r²SCAN predicts that polar orthorhombic (Pca21) ZrO2 with Sb on 12.5% of the cation sites and compensating vacancies on 3.12% of the O sites (stress-free, one quasi-random Zr28Sb4O62 cell) has an ε_r^S (static, mean) of 42.4, a static dielectric constant for E ∥ a (long axis), clamped cell of 24.2, a static dielectric tensor component ε_22 at constant strain of 32.6 and an ε_33^S (static, polar axis c) of 70.5. r²SCAN gives the P21/c monoclinic phase of ZrO2 with Ca dopants at 3.12% of cation sites and charge-neutralizing O vacancies at 1.56% of sites (clamped to the polar phase's (001) plane at -2% biaxial strain, in its own lowest orientation, one quasi-random Zr31CaO63 cell) (remark: not checked against measurements) an ε_r^S (static, mean) of 18.9, a static permittivity normal to the film at fixed strain, with its long axis along the film's normal and its twofold axis in the film's plane of 16.2, an average high-frequency dielectric constant ε_∞ of 4.81, a minimum principal value of the static relative permittivity tensor at fixed strain of 15.9, an intermediate principal static dielectric constant (strain-clamped) of 20.1 and a largest principal static dielectric constant at fixed strain of 20.7. HSE06 predicts that polar orthorhombic (Pca21) ZrO2 with Mn on 6.25% of the cation sites and compensating vacancies on 3.12% of the O sites (stress-free, one quasi-random Zr30Mn2O62 cell) has an ε_r^S (static, mean) of 24.4, a static dielectric constant for E ∥ a (long axis), clamped cell of 20.7, a static dielectric tensor component ε_22 at constant strain of 25.4 and an ε_33^S (static, polar axis c) of 27.2. r2SCAN+rVV10 predicts that niobium and nitrogen co-doped monoclinic HfO2 (P21/c) with cation-site and anion-site dopant fractions of 6.25% and 3.12% respectively (stress-free, one quasi-random Hf30Nb2O62N2 cell) has an ε_r^S (static, mean) of 18.3, a minimum principal value of the static relative permittivity tensor at fixed strain of 14.6, an intermediate principal static dielectric constant (strain-clamped) of 19.5 and a largest principal static dielectric constant at fixed strain of 20.8. LDA predicts that rutile TiO2 ((100) film strained 50% of the way to the lattice of SnO2, space group Pnn2, the ideal rutile cell's axes, single domain at 0 K and fixed strain) (remark: the same calculation in r2SCAN+rVV10 missed its lab check; the cell is polar, so this may be a frozen ferroelectric's response; undoped rutile TiO2 comes out much too soft) has a directionally averaged static relative permittivity ε_r of 103, an out-of-plane static κ of 93.7, an ε_a(0) of 93.7, a total (electronic + ionic) dielectric constant along b of 132 and a static dielectric constant along c of 84.7. r²SCAN predicts that Y-doped m-HfO2 (P21/c, 12.5% cation substitution, 3.12% of O sites vacant for charge compensation, dopants filling successive cation planes normal to the polar-phase c axis) (stress-free, Hf28Y4O62 cell) has an ε_r^S (static, mean) of 20.0, a minimum principal value of the static relative permittivity tensor at fixed strain of 17.2, an intermediate principal static dielectric constant (strain-clamped) of 18.8 and a largest principal static dielectric constant at fixed strain of 24.1. r²SCAN gives tetragonal (P42/nmc) HfO2 with Sc on 6.25% of the cation sites, compensating vacancies on 1.56% of the O sites and uncompensated vacancies on 3.12% of the O sites (stress-free, one quasi-random Hf30Sc2O61 cell) (remark: the same calculation in r2SCAN+rVV10 missed its lab check; the tetragonal cell is distorted, and is tetragonal only on average) an ε_r^S (static, mean) of 26.5, a minimum principal value of the static relative permittivity tensor at fixed strain of 20.2, an intermediate principal static dielectric constant (strain-clamped) of 27.3 and a largest principal static dielectric constant at fixed strain of 31.9. LDA predicts that polar orthorhombic (Pca21) Hf0.5Zr0.5O2 with Sr on 6.25% of the cation sites and compensating vacancies on 3.12% of the O sites (stress-free, one quasi-random Hf15Zr15Sr2O62 cell) has an ε_r^S (static, mean) of 23.1, a static dielectric constant for E ∥ a (long axis), clamped cell of 20.5, a static dielectric tensor component ε_22 at constant strain of 23.6 and an ε_33^S (static, polar axis c) of 25.1.